Simulation summary

At the HSE06 level, the (112̄0) surface plane of Ti₃VAl₂N₂ [P3m1, #156] (4.4 Å thin film) shows a computed band-gap energy of 0.00 eV.

At the r2SCAN level, a (001)-oriented film of Pd₂Au₅Ag₂ (approximately 8 Å thick, indexed in the unit cell of the ordered structure) (remark: doubtful) shows an electronic density of states near the Fermi level (within about 0.2 eV) of 0.233 states/eV per atom.

At the PBEsol level, the (010) surface of Au3In5Sb [Imm2] (13.9 Å film) shows an E_surf of 0.68 J m-2.

According to r²SCAN+D3(BJ)-ATM, Sn₃Si₃CGe₅ [Cm, #8] has an electronic density of states near the Fermi level (within about 0.4 eV) of 0.038 states/eV per atom.